Calculated properties

polar orthorhombic (Pca21) ZrO2 with Dy on 18.8% of the cation sites and compensating vacancies on 4.69% of the O sites (0 GPa, Zr26Dy6O61 quasirandom supercell, single configuration, single domain, 1-axis on the long axis, 3-axis on the polarization vector as defined from cubic fluorite) was studied in PBEsol (remark: not checked against measurements; the polar phase is strongly distorted; a more distorted form of the stress-free polar phase is lower), where its elastic constant C11 equals 300 GPa, its elastic constant C22 equals 363 GPa, its elastic constant C33 equals 364 GPa, its elastic constant C23 equals 128 GPa, its elastic constant C13 equals 102 GPa and its elastic constant C12 equals 123 GPa.
Within RPBE, a single Cu adatom on the Cu_0.75Mn_0.25 surface alloy on Cu(111) (alloyed in the top layer only) (remark: not checked against measurements; the added element's arrangement is assumed) is found to have a hopping diffusion barrier in the easiest direction of 0.225 eV.